Simulation summary

V7Mo2 in C2/m, (100) face, d_slab = 9.0 Å | HSE06 | work function Φ: 3.76 eV
CN, (010)-oriented film, film thickness ~11 Å | PBEsol+SOC | work function Φ: 4.16 eV
WPd2 in Immm, (100) face, d_slab = 5.5 Å | rMS-RPBEl | work function Φ: 4.54 eV
Mg4HfAg5 in P4/mmm, (101) surface, 6.3 Å film | WC | work function Φ: 3.40 eV
VCuAl in P4/nmm, (100) face, d_slab = 7.6 Å | LDA | work function Φ: 4.04 eV
Co6Pd in I4/mmm, (100) face, d_slab = 6.3 Å | r2SCAN | work function Φ: 4.42 eV
AlCu, (010)-oriented film, roughly 8 angstroms thick, using the ordered phase's crystallographic axes | optB86b-vdW | work function Φ: 4.73 eV
ZrReS4, 2D form | mBEEF | work function Φ: 6.05 eV
TaGe in P213, (001) face, d_slab = 7.6 Å | HSE12 | work function Φ: 4.20 eV
LaIr2Al3 in Cmcm, (110) surface, 12.3 Å film | r2SCAN | work function Φ: 3.28 eV
Ti3NSe in Cmcm, (110) surface, 12.2 Å film | HSE06 | work function Φ: 3.50 eV
Y3PtIn3Sn2, (10-10)-oriented film, roughly 13 angstroms thick, using the ordered phase's crystallographic axes | r2SCAN | work function Φ: 3.55 eV
Ta4CoP in P4/mcc, (101) surface, 3.8 Å film | r2SCAN | work function Φ: 4.11 eV
Ba2TaS2Se2 in I4/mmm, (100) face, d_slab = 7.2 Å | HSEsol (remark: doubtful) | work function Φ: 3.11 eV
TiPt2 in Immm, (010) face, d_slab = 7.5 Å | r2SCAN | work function Φ: 4.53 eV
HoCoGe2 in Cmcm, (001) surface, 4.1 Å film | PBEsol | work function Φ: 3.63 eV
BaV2CoO8 in P-3, (11-20) face, d_slab = 7.7 Å | PBEsol | work function Φ: 6.25 eV
Sc6PtTe2 in P-62m, (10-10) face, d_slab = 13.4 Å | LDA | work function Φ: 2.81 eV
ScFeIrRh in F-43m, (110) face, d_slab = 4.4 Å | BLYP | work function Φ: 3.09 eV
Sc2W2C3 in C2/m, (001) face, d_slab = 5.2 Å | HSE12 | work function Φ: 4.81 eV
IrPdSi2 in Pmc21, (110) surface, 9.0 Å film | r2SCAN | work function Φ: 4.58 eV
TiGe2, (0001) film, about 11 Å thick, with V for the outermost Ti | PBEsol | work function Φ: 4.38 eV
Zr2NiSi2 in C2/m, (010) face, d_slab = 5.8 Å | r2SCAN | work function Φ: 4.08 eV
YAgAl in P-6m2, (11-20) surface, 6.9 Å film | PBEsol (remark: doubtful: the cells may differ in a second way, such as a distortion that only some of them made, so their differences needn't come from the stated change) | work function Φ: 3.88 eV